Compound	System	Functional	Remark	Result
V_O with added N near the a-SiO$_2$/a-InGaZnO$_4$ interface	3.1 Å into the a-InGaZnO$_4$ from interface 2	DFT-r2SCAN	one site in one model; a lower structure may be missing; the passivant doesn't stay bonded at the defect; includes a wider rearrangement of the stack; an unsure charge correction; its depth differs with its charge; not checked against measurements	binding energy (positive if bound) relative to a free N atom (Fermi level at the VBM of amorphous InGaZnO4) 5.71 eV; binding energy (positive if bound) relative to a free N atom (Fermi level at mid-gap of amorphous InGaZnO4) 3.44 eV
O vacancy–N complex in the interface region of Al$_2$O$_3$ on the As-terminated (001) surface of GaAs	depth 1.8 Å into a-Al$_2$O$_3$ above interface 1, the upper GaAs(001) face with As termination	DFT-HSE06	one site in one model; not checked against measurements	binding energy (positive if bound) relative to a free N atom (charge -1 before and after) 9.38 eV; binding energy (positive if bound) relative to a free N atom (Fermi level at the VBM of GaAs) 7.88 eV; binding energy (positive if bound) relative to a free N atom (Fermi level at mid-gap of GaAs) 8.50 eV; binding energy (positive if bound) relative to a free N atom (Fermi level at the CBM of GaAs) 9.12 eV
V_O with added N near the a-HfO$_2$/a-In$_2$O$_3$ interface	2.0 Å into the a-HfO$_2$ from interface 1	HISS	one site in one model; a lower state of another sort isn't counted; a lower structure may be missing; includes a wider rearrangement of the stack; not checked against measurements	binding energy (positive if bound) relative to a free N atom (charge +2 before and after) 2.67 eV
O vacancy–N complex near the amorphous Al$_2$O$_3$/bixbyite In$_2$O$_3$(001) interface	1.2 Å into the a-Al$_2$O$_3$ from interface 1	HISS	one site in one model; a lower structure may be missing; the passivant doesn't stay bonded at the defect; includes a wider rearrangement of the stack; not checked against measurements	binding energy (positive if bound) relative to a free N atom (Fermi level at the VBM of bixbyite In2O3) 7.62 eV